First-principles data

formula; case; theory; remark; result
Ru (0001), bare; "reaction [C4H9S]* + HfCp(OMe)3 → OMe* + [C4H9S]Hf(C5H5)(OMe)2 (HfCp(OMe)3 = (cyclopentadienyl)trimethoxohafnium) at a full inhibitor layer of butanethiol (bound by BuSH → C4H9S* + ½ H2; 5.7 per nm²), less one molecule per cell,, 1.57 nm² cell"; optB88-vdW//r2SCAN+rVV10; "not checked against measurements; from a constrained structure, not a true saddle; the true top may be higher"; "TS energy relative to separated reactants 2.47 eV; activation barrier from the adsorbed state 3.40 eV"
Ti-doped t-Hf0.5Zr0.5O2 (P42/nmc, 18.8% Ti on cation sites); stress-free, one quasi-random Hf13Zr13Ti6O64 cell; r2SCAN+rVV10; "the tetragonal cell is distorted, and is tetragonal only on average; the cell is held, and may deform if free"; ω_eff of the polar phonons 214 cm-1
HF2⁻ attack in water that opens the Si(OH)2O(SiH2O) ring (a cluster mimicking strained SiO2) at the Si–O bond of Si(OH)2-O; 3 further explicit waters, etchant at 1 mol/L, associative path; DLPNO-CCSD(T)/CBS//B3LYP-D4 plus ωB97M-V/SMD solvation; "this method missed its lab check; the change with temperature is unreliable"; log10 of the Eyring rate constant per bond (s⁻¹) at 80 °C and 1 M etchant 7.4
a vacancy of Se in free-standing monolayer GaSe; -; DFT-HSE06; such values missed their lab check; "trap level Et − Ev (-1/-2) 2.86 eV; trap depth Ec − Et (-1/-2) -0.01 eV; (-1/-2) transition level referenced to vacuum -3.45 eV"
amorphous In-Ga-Zn oxide (In:Ga:Zn = 5:1:3); O atom (bonded to 2 In and 2 Zn at 1.89 to 2.29 Å), defect-free, quenched sample 4; r2SCAN with semicore states; "such values missed their lab check; a learned potential made the glass"; ¹⁷O quadrupole coupling C_Q (eQV_zz/h) 1.86 MHz
Sn-substituted InP (F-43m, In-site dopant fraction 6.25%, dopant concentration 1.2×10²¹ cm⁻³); periodic array of neutral dopants, at the undoped r2SCAN+rVV10 lattice, no spin-orbit coupling; HSE06 on r2SCAN geometries; not checked against measurements; "ΔE on doping (lowest sublevel of the split CB edge, majority spin) -0.259 eV; share of spectral weight held by the lowest level resulting from the splitting of the majority-spin CBM 90 %; majority-spin energy shift due to doping of the second-lowest-lying level of the split conduction band bottom 0.977 eV; spectral weight of the second-lowest level into which the conduction band edge splits (majority spin) 9 %"
bare WC(0001), ending in W; etch step CH3F(g) → CH2 (on 3 W) + F (on 1 W) + H (on 3 W) (CH3F breaking its C-F bond), 0.88 nm² cell; rev-vdW-DF2//r2SCAN+rVV10; not checked against measurements; "E_ads before reaction (negative = bound) -0.35 eV; reaction energy from the separated reactants to the product -2.63 eV"
Si dangling bond (backed by two Si and one O) with added Cl near the interface of HfO2/SiO2 on Si(001); 0.6 Å into the Si from interface 1, the upper (001) face of Si against SiO2; HISS; "one site in one model; the site was built around H, so may be tight; a lower structure may be missing; not checked against measurements"; "ΔE_rxn for passivation (ref. molecular Cl2, EF at Si midgap, neg. = exothermic) -2.67 eV; E(products) − E(reactants) for passivation by HCl yielding 1/2 H2, with εF at silicon midgap -1.65 eV"
gas-phase dissociation InCl3(AsH3)⁺ (in loosely held pieces) → InCl3 + AsH3⁺; -; ωB97M-V//ωB97X-D3(BJ); "not checked against measurements; DFT may falsely share the charge between the ion's pieces"; 0 K dissociation energy 0.75 eV
nitrogen incorporated in place of oxygen in the amorphous Ga2O3 network; at an O site originally bonded to Ga at 1.86 Å, Ga at 1.86 Å, Ga at 1.91 Å; DFT-r2SCAN; "a learned potential made the glass; not checked against measurements, and a related check on crystals missed; a single hole may be bound too weakly; one site in one model"; "trap depth Ec − Et (0/-1) 1.46 eV; trap level Et − Ev (0/-1) 1.04 eV"
non-crystalline SiO2 carrying 4.1 OH per nm² of surface; "surface Si atom (bonded to 3 O, and to O of the adsorbate; 1.3 Å below the adsorbate-free surface's top heavy atom) beside reacted acetone (inserted into a surface Si-O bond), coverage 0.69 per nm²"; r2SCAN+rVV10; "one small patch, and a learned potential made the glass; the surface is metastable, as it has a lower form; other products may be lower"; "distance from Si to its nearest bonded O neighbour 1.60 Å; longest Si-O bond distance 1.64 Å; Si–O bond length to the adsorbate 1.63 Å"
amorphous In-Ga-Zn oxide (In:Ga:Zn = 3:1:1); "O atom (bonded to 2 In and 1 Ga; to 4 In without the defect; 3.06 Å from the defect) at interstitial H (charge +1; as a hydroxyl; nearest metals In at 2.5 Å, In at 2.8 Å, In at 2.9 Å, In at 3.1 Å and In at 3.1 Å)"; HSE06 on r2SCAN geometries; "such values missed their lab check; a learned potential made the glass"; ¹⁷O quadrupole coupling C_Q (eQV_zz/h) -4.00 MHz